Calculated properties

- Cu2NiO5Si (C2/c, monoclinic): r2SCAN+U (remark: the magnetic order is undecided) largest atomic moment 1.56 μB, magnetisation 0.00 T, size of the spin polarisation at Fermi level 98 %
- CuAl2AsSe2 (I-4m2): DD-RSH-CAM with spin-orbit coupling calculated excess of the least direct gap over the band gap by DD-RSH-CAM 0.00 eV